Simulation summary

formula	method	dipole moment μ [D]
gaseous Al(CH3CH(CH3)O)I2	ωB97X-D3(BJ)	1.68
gaseous Mo(CH3)4Cl	ωB97X-D3(BJ)	1.08
gaseous Ni(EtCp)(CH3)	ωB97X-D3(BJ)	1.35
gaseous Ta(CH3)2Cl2I	ωB97X-D3(BJ)	1.09